DFT results

## Sc4OsCl4 (C2/c), electrons
r2SCAN + spin-orbit coupling results
remark: The undoped crystal's own electrons and holes change the coefficient by 10 μV/K or more up to 10¹⁹ per cm³ at 600 K and up to 10²⁰ at 900 K, and the second set's often at heavier doping and lower temperature too. Those values, of which some even have their sign reversed, hang on the gap, and on giving electrons and holes the same relaxation time. r2SCAN usually makes a gap too narrow. HSE06 gives these bands a gap of 1.30 eV; The electrons are so heavy that they may hop rather than move in bands, which the calculation assumes
Seebeck coefficient at 600 K (doping 1e+18 per cm³): -156 μV/K

## HfTe$_5$ (Cmcm)
HSE06 + spin-orbit coupling results
undoped Seebeck coefficient (a, 900 K): -18 μV/K
undoped Seebeck coefficient (c, 300 K): -141 μV/K

## rhombohedral V$_2$O$_3$
LDA results
net magnetic moment: 0.0 μB per atom

## Y3Pt2 (P4/mbm)
r2SCAN results
field gradient Vzz (Pt): -14.8 ×10²¹ V/m²
field gradient's asymmetry (Pt): 0.55

## Ir$_3$Ni$_2$Mg$_3$B (P-62m)
r2SCAN results
highest NQR line (B): 0.099 MHz

## Np$_2$Ba$_3$O$_4$N$_3$ (P-1)
r2SCAN results
electrons per atom (filled shells, Ba 5p): 5.9
band centre from the valence band top (filled shells, Ba 5p): -12.79 eV
electrons per atom (filled shells, Np 6d): 1.8
band centre from the valence band top (filled shells, Np 6d): -3.89 eV
electrons per atom (filled shells, Np 5f): 3.8
band centre from the valence band top (filled shells, Np 5f): -1.66 eV

## RbIBr2 (P63/mmc)
r2SCAN+rVV10 shifted to the HSE06 gap results
Abbe number: 12

## Nb$_3$CuO$_8$ (P2$_1$/c), W incorporated on the Nb sublattice, Wyck. 4e, frac. coords [0.25, 0.75, 0.42]
HSE06 results
remark: further charges may be stable
transition level above valence band (+1/0): 1.26 eV
transition level below conduction band (+1/0): 0.52 eV
transition level above valence band (0/-1): 1.46 eV
transition level below conduction band (0/-1): 0.32 eV

## Cs3Mo2Br9 (P63/mmc)
r2SCAN + spin-orbit coupling results
orbital moments (spins along c, Mo): -0.011 μB
orbital moments (spins along a, Mo): -0.012 μB

## Sn$_2$IrLa (Cmcm)
r2SCAN results
quadrupole coupling size (Ir): 190 MHz
highest NQR line (Ir): 102 MHz

## PtTe (Cmcm)
r2SCAN results
daylight through a 10 nm film: 31 %

## Y3Ir2 (P-3m1)
r2SCAN results
field gradient Vzz (Ir): -8.37 ×10²¹ V/m²
field gradient's asymmetry (Ir): 0.00
quadrupole coupling size (Ir): 165 MHz
highest NQR line (Ir): 82.5 MHz

## Pd$_3$RhFe$_2$ (Cmmm)
r2SCAN + spin-orbit coupling results
orbital moments (spins along a, Fe): 0.064 μB
orbital moments (spins along a, Rh): 0.063 μB
orbital moments (spins along c, Fe): 0.059 μB
orbital moments (spins along c, Rh): 0.065 μB

## Ir$_2$TaHfLa (I-4m2)
r2SCAN results
field gradient Vzz (Ir): -21.7 ×10²¹ V/m²
field gradient's asymmetry (Ir): 0.37
quadrupole coupling size (Ir): 428 MHz
highest NQR line (Ir): 219 MHz

## AuLa$_2$Ca (P4mm)
r2SCAN results
mean Bader charge (Ca): 1.25 e
mean Bader charge (La): 0.25 e
mean Bader charge (Au): -1.74 e

## Bi$_2$Sr$_2$O$_2$S$_3$ (C2/m), S-on-O antisite, at the allowed chemical potentials that minimize its formation energy
r2SCAN with HSE06 band edges results
remark: further charges may be stable
formation energy with Fermi level in mid gap: 1.32 eV

## ZrAg$_3$F$_8$ (Pm-3m)
r2SCAN results
remark: elastically unstable
elastic constant (C11): 133 GPa
elastic constant (C12): 71.3 GPa
elastic constant (C44): -4.0 GPa

## tetragonal PdO (P42/mmc)
HSE06 + spin-orbit coupling results
undoped conductivity over relaxation time (a, 600 K): 0.0014 ×10¹⁸ per Ω m s
undoped conductivity over relaxation time (a, 900 K): 0.042 ×10¹⁸ per Ω m s
undoped conductivity over relaxation time (c, 600 K): 0.0014 ×10¹⁸ per Ω m s
undoped conductivity over relaxation time (c, 900 K): 0.041 ×10¹⁸ per Ω m s

## Ir$_4$TaLa$_2$Ge$_3$ (P-4m2)
r2SCAN results
field gradient's asymmetry (La): 0.09

## BaTiO3 (C2221), interstitial H
DD-RSH-CAM results
remark: further charges may be stable
transition level below conduction band (+1/0): 0.36 eV

## tetragonal LiBO$_2$, B interstitial, at the allowed chemical potentials that minimize its formation energy
r2SCAN with HSE06 band edges results
remark: further charges may be stable
formation energy with Fermi level in mid gap: 4.90 eV

## Sr$_3$BaO$_4$ (Cmmm), K incorporated on the Ba sublattice, at the allowed chemical potentials that minimize its formation energy
r2SCAN with HSE06 band edges results
formation energy with Fermi level in mid gap: -0.71 eV

## Al$_2$K$_2$Sb$_2$O$_7$ (P-3m1), calculated at 300 K
r2SCAN results
median lifetime (heat carriers along the worst direction): 4.4 ps

## AuPd$_2$Mn (P4/mmm)
r2SCAN + spin-orbit coupling results
magnetic anisotropy constant: 0.19 MJ/m³
magnetic anisotropy energy: 0.073 meV per magnetic atom
magnetic anisotropy field: 0.55 T
magnetic hardness parameter: 0.57
bound on the energy product: 145 kJ/m³